At the PBEsol+SOC level, MnTiF6 (space group R-3) shows a max. atomic spin moment ms of 4.508 μB and a largest magnitude of the atomic orbital moment μL of 0.001 μB.

According to r2SCAN, BaMnNiAs2 (space group F222, #22) (remark: doubtful) has a magnetization M of 0.60 μ_B/atom.

At the HSE06 level, KRbSe (space group F-43m, #216) shows an E_form of -1.17 eV atom⁻¹.

At the LDA level, RhAl5 (space group P4/mmm, #123) shows a density of states N(E) averaged over approximately EF ± 0.2 eV of 0.353 states/eV per atom.